Simulation summary

VRh (P4/mmm) | r²SCAN | DOS within ~0.2 eV of EF: 1.029 states/eV per atom | mean Fermi speed: 4.574 10⁵ m/s
Sc₃VO₄Cl₄ (Fmm2) | r²SCAN+D3(BJ) | maximum spin magnetic moment on a single atom: 1.633 Bohr magnetons
Ba₄Cu₂Sb₃P (Cm) | HSE | volume per atom: 33.1 Å3/atom
α-elemental tin (Fd3̄m), +4.5% (001) biaxial strain, out-of-plane dimension fixed | r²SCAN | average nearest-neighbor distance ⟨dNN⟩: 2.930 Å | minimum distance from Sn to its nearest neighbors: 2.930 Å | maximum first-shell Sn–neighbour separation r_max: 2.930 Å
Y₂Pt₃NiAl₂ (P3m1) | r²SCAN+rVV10 | volume per atom: 18.0 Å3/atom
Pt₂CuAl (P4/mmm) | PET-OMAD-S (machine-learned potential) | volume per atom: 13.6 Å3/atom
Si₂CN₄ (Aea2) | LDA | average high-frequency dielectric constant: 3.555 | n_avg (long-wavelength limit, mean over directions): 1.885
Ti₂Rh (I4/mmm), -3% [001] uniaxial strain, lateral dimensions fixed | WC+SOC | DOS within ~0.2 eV of EF: 0.501 states/eV per atom | mean Fermi speed: 3.927 10⁵ m/s